Within PBEsol on HSE06 geometries, the tin–vacancy complex (Sn_Si–V_Si) in Si (elemental silicon) (charge 0, spin 1, about D3d symmetry, nucleus: Si with 4 Si at 2.36 to 2.39 Å, 3.92 Å from the atom with the most spin, mean of 6 alike) (remark: the ground state is unsure) is found to have a net unpaired spin inside the atomic Voronoi polyhedron of 0.012 electrons.